## binding of Br⁻ to [FeBr(H₂O)₅]²⁺ in aqueous solution to form [FeBr₂(H₂O)₄]⁺ and H₂O
ωB97M-V/SMD//B3LYP-D4 with 12 explicit outer waters results
remark: this method missed its lab check; the method's mean absolute error on like measurements is 2.5 log units
log10 of the association constant at 25 °C: -1.7
ΔG°_rxn(25 °C): 9.8 kJ/mol

## the aqueous equilibrium [Hg(SO4)(H2O)5] + SO4²⁻ ⇌ [Hg(SO4)2(H2O)4]²⁻ + H2O, ligand, in any protonation state: sulfate
ωB97M-V/SMD//B3LYP-D4 with 12 explicit outer waters results
remark: this method missed its lab check; the method's mean absolute error on like measurements is 2.5 log units
log10 of the association constant at 25 °C: -0.5
ΔG°_rxn(25 °C): 2.7 kJ/mol

## aqueous-phase reaction [Mn(C₂H₈N₂)(H₂O)₄]²⁺ + C₂H₈N₂ → [Mn(C₂H₈N₂)₂(H₂O)₂]²⁺ + 2 H₂O, ligand, in any protonation state: ethylenediamine
ωB97M-V/C-PCM//B3LYP-D4 with no outer waters results
remark: the same calculation in ωB97M-V/SMD missed its lab check
log10 of the association constant at 25 °C: 9.6

## displacement of 2 H₂O from aqueous [Ce(H₂O)₈]³⁺ by one C₃H₆NO₃⁻ anion to form [Ce(C₃H₆NO₃)(H₂O)₆]²⁺, ligand, in any protonation state: L-serinate
ωB97M-V/C-PCM//B3LYP-D4 with no outer waters results
remark: the same calculation in ωB97M-V/SMD missed its lab check
log10 of the association constant at 25 °C: 20.6